Computed values

* V3O5F in Pm: r2SCAN+U 11 component of the elastic stiffness tensor in Voigt notation 332 GPa, 12 component of the elastic stiffness tensor in Voigt notation 150 GPa, 13 component of the elastic stiffness tensor in Voigt notation 79.4 GPa, 22 component of the elastic stiffness tensor in Voigt notation 385 GPa, 23 component of the elastic stiffness tensor in Voigt notation 150 GPa, 33 component of the elastic stiffness tensor in Voigt notation 373 GPa
* UPd5Al2 in #139: r2SCAN 11 component of the elastic stiffness tensor in Voigt notation 212 GPa, 12 component of the elastic stiffness tensor in Voigt notation 118 GPa, 13 component of the elastic stiffness tensor in Voigt notation 121 GPa, 33 component of the elastic stiffness tensor in Voigt notation 197 GPa, 44 component of the elastic stiffness tensor in Voigt notation 63.8 GPa, 66 component of the elastic stiffness tensor in Voigt notation 49.6 GPa